Compound; System; Theory; Remark; Result
BaAg₅(10-10)/GaSb(110) interface; -; r²SCAN+rVV10; this method failed a lab check: work of separation; work of separation 1.42 J/m²
BaO-terminated BaTiO₃(001)/Pt(001) interface; -; r²SCAN+rVV10; "the interface didn't stay intact; this method failed a lab check: a work of adhesion's change between two substrates"; "work of separation 1.06 J/m²; work of adhesion (at most twice the metal's surface energy) 1.06 J/m²; contact angle 125 degrees"
single-layer InSe contacted by TaC(100); -; r²SCAN+rVV10; -; "unrelaxed work of separation 0.550 J/m²; spacing 3.066 Å; work function of the contact 3.598 eV; change of vacuum level on adding the sheet 0.541 eV"
BaNb₄O₆(001)/InGaAs₂(001) [zincblende (100)] interface; -; r²SCAN+rVV10; this method failed a lab check: work of separation; work of separation 1.12 J/m²
Nb₂O₅(100)/Au(001) interface; -; r²SCAN+rVV10; -; spacing 2.39 Å
interface of Ge with Al₀.₆₈₇₅Ga₀.₃₁₂₅As₀.₅P₀.₅ on Ge(110); -; HSE06 with spin–orbit coupling; -; "hole barrier from the first layer into the second 1.208 eV; calculated first layer's gap 0.716 eV; calculated second layer's gap 1.982 eV"
interface of SrZrₓTi₁₋ₓO₃ (x = 0.25) with KTaO₃ on KTaO₃(001); -; a dielectric-dependent hybrid with spin–orbit coupling; -; "hole barrier from the first layer into the second 0.117 eV; calculated first layer's gap 3.671 eV; calculated second layer's gap 3.775 eV"
Ca(111) on HfO2(101) (tetragonal zirconia structure); -; r²SCAN+rVV10; this method failed its lab check; "work of separation 1.07 J/m²; work of adhesion (at most twice the metal's surface energy) 1.07 J/m²; contact angle 25 degrees"
crystalline ZrAlN₂ deposited on amorphous Al₂O₃, with 4.5 interfacial O atoms per nm²; -; DFT (r2SCAN); a learned potential made the glass; work function of the parted electrode 4.930 eV
KSmS₂(10-14)/LiRhO₂(10-14) interface; -; r²SCAN+rVV10; -; "work of separation 1.11 J/m²; shortest distance across 2.41 Å; interface dipole -0.37 eV"
Pd₅B₂(100)/CuAlSe₂(103) stack; -; r²SCAN+rVV10 with HSE06 band edges; this method failed a lab check: a barrier's change between two metals on one substrate; "electron barrier 1.41 eV; hole barrier 0.90 eV"
largely disordered Al3Pt on amorphous Al2O3 with 2 O/nm² between them; -; DFT (r2SCAN); "a learned potential made the glass; this method failed its lab check"; effective work function 3.614 eV
P63mc InN(11-20) on Pm-3m BaZrO3(100); -; r²SCAN+rVV10; -; "work of separation 2.29 J/m²; shortest distance across 2.14 Å; interface dipole 1.01 eV"
C in place of Si at the interface of C49-TiSi2(021) on Si(110); 1.19×10¹⁴ per cm²; hybrid DFT (HSE06); "the contact is strongly strained; an idealized interface; the same calculation in r2SCAN failed its lab check"; "segregation energy (from the interior of Si) -0.94 eV; segregation energy (from the interior of C49-TiSi2) -1.77 eV; partition energy (inside C49-TiSi2 less inside Si) 0.83 eV"
Ge₂Sb₂Te₅(0001)/tetragonal BaTiO₃(110) interface; -; r²SCAN+rVV10; -; "work of separation 0.32 J/m²; shortest distance across 2.81 Å; interface dipole 0.05 eV"
rhombohedral Al₂O₃(0001)/cubic GeTe(111) interface; -; r²SCAN+rVV10; -; "work of separation 0.57 J/m²; shortest distance across 2.05 Å; interface dipole -0.04 eV"